Simulation summary

formula	system	theory	remark	base-10 logarithm of the reaction probability per incident gas molecule at 300 °C, if not blocked by the layer
*NH₃ → *NH₂ + *H on Mo(110) predosed with bromine to 6.2 atoms nm⁻²	1.12 nm² cell	harmonic transition-state theory on rev-vdW-DF2	this method missed its lab check on clean surfaces' barriers; any barrier to entering the layer is left out	-1.6
the reaction Ru(acac)3* → Ru(acac)2* + acac* on Ru(0001) precovered with 0.6 acac per nm²	1.59 nm² cell, acac: acetylacetonate	harmonic transition-state theory on r2SCAN+rVV10//rev-vdW-DF2	the same calculation in rev-vdW-DF2 missed its lab check on clean surfaces' barriers; the barrier may be too high, as the path starts above the reactants' lowest state; any barrier to entering the layer is left out; DFT didn't follow the whole path; may be too fast, as any rise to the separated fragments isn't counted	0.0